DFT results

## mitrofanovite Pt3Te4, (10-11) surface, thickness t = 6.9 Å
PET-OMat-S (machine-learned potential) results
surface energy: 0.54 J/m^2

## Pd3B (Pnma), (001) surface, thickness t = 12.1 Å
GGA-PBE results
remark: doubtful: it includes the strain energy of another functional's geometry
surface energy: 1.44 J/m^2